Computed values

With GGA-PBEsol, we obtain for a PbGeSSe monolayer of the SnS structure type whose top side carries Ge and S and whose bottom side carries Pb and Se (with no polar displacement, on its own relaxed lattice) (remark: not checked against measurements) a total energy minus that of the polar form of 180.86 meV per 4-atom cell.

Calculations on a SnGeSSe monolayer of the SnS structure type whose top side carries Ge and Se and whose bottom side carries Sn and S (displacement oriented along the diagonal, cell and atoms relaxed) with DFT-LDA (remark: not checked against measurements) yield a total energy minus that of the polar form of 3.66 meV per 4-atom cell.

With HSE06 on r2SCAN+rVV10 geometries, we obtain for a PbSnSSe monolayer of the SnS structure type whose top side carries Sn and Se and whose bottom side carries Pb and S (nonpolar reference, at the polar phase's lattice) (remark: not checked against measurements) a total energy minus that of the polar form of 6.29 meV per 4-atom cell.